DFT results

formula & system & functional & result \\
\hline
saddle point for the gas-phase CuCl + Si2H6 → Cu(SiH3) + SiH3Cl silylation reaction & singlet path & ωB97X-D3(BJ) & distance between the Cu and Cl atoms of the bond being broken 2.15 angstrom; Mayer bond order for the Cu-Cl bond being cleaved 0.71; scissile Si–Si bond length 3.21 angstrom; Mayer BO (Si-Si, breaking) 0.16; Cu···Si separation in the nascent bond 2.27 angstrom; Mayer bond order (MBO) of the Cu–Si bond being formed 0.85 \\
gaseous CuCl(OH2) & - & PBE0-D3(BJ) & Cu-Cl bond length (central atom to ligand) 2.051 angstrom; Cu-O bond length (central atom to ligand) 1.928 angstrom; intrinsic atomic orbital (IAO) charge of the central Cu atom 0.54 e; Q_Bader of the central Cu 0.54 e \\
the transition state of the gas-phase ligand exchange CuCl + SiH2I2 → CuI + SiH2ClI & singlet path & ωB97X-D3(BJ) & distance between the Cu and Cl atoms of the bond being broken 2.10 angstrom; Mayer bond order for the Cu-Cl bond being cleaved 0.84; distance between the Si and I atoms of the bond being broken 3.50 angstrom; Mayer bond order for the Si-I bond being cleaved 0.17; Cu···I separation in the nascent bond 2.35 angstrom; Mayer bond order (MBO) of the Cu–I bond being formed 1.02 \\
gas-phase ligand exchange Cu(iPr-amd) + AlCl3 → CuCl + Al(iPr-amd)Cl2 & iPr-amd: N,N'-diisopropylacetamidinate & ωB97X-D3(BJ) & Cu-Cl bond length in the first product (bond formed by the reaction) 2.08 angstrom; Cu–Cl Mayer bond order in the first product (new bond) 0.94; net atomic charge of Cu in the first product by Hirshfeld partitioning 0.42 e; Al-N distance (new bond, second product) 1.89 angstrom; Mayer bond order (MBO) of the newly formed Al–N bond in the second product 1.50; Hirshfeld charge on Al in the second product 0.44 e \\
gaseous CuCl(CO)⁻ & doublet, anion of: carbonylchlorocopper & ωB97X-D3(BJ) & Cu–Cl interatomic distance 2.164 angstrom; Cu–C interatomic distance 1.861 angstrom; θ_C-Cu-Cl 171 degrees \\
bimolecular gas-phase exchange CuCl + SiH2Cl2 → CuH + SiHCl3 & - & ωB97X-D3(BJ) & d(Cu-Cl) for the reacting bond of reactant 1 2.08 angstrom; Mayer bond order of the reacting Cu-Cl bond in the first reactant 0.94; Cu Hirshfeld charge (first reactant) 0.42 e; internuclear distance of the reacting Si–H bond in the second reactant 1.47 angstrom; Mayer bond order of the reacting Si-H bond in the second reactant 0.94; Hirshfeld partial charge on the Si atom of the second reactant 0.35 e \\